First-principles data

CuAu-ordered GaAlAs2 (P-4m2), interstitial Ar, an ordered alloy by DFT (r2SCAN) => Bader charge of the Ar atom (defect charge 0) -0.21 e
cubic Y2O3 (Ia-3), interstitial Ar by DFT (r2SCAN) (remark: the guest may have taken a host atom's site) => Bader charge of the Ar atom (defect charge +2) -0.04 e
bixbyite In2O3 (Ia-3), interstitial Ar by DFT (r2SCAN) (remark: this charge state isn't settled) => Bader charge of the Ar atom (defect charge +3) 0.04 e, Bader charge of the Ar atom (defect charge +1) 0.00 e
zircon-type ZrSiO4, Ar interstitial (Ar_i) by DFT (r2SCAN) => Bader charge of the Ar atom (defect charge 0) -0.05 e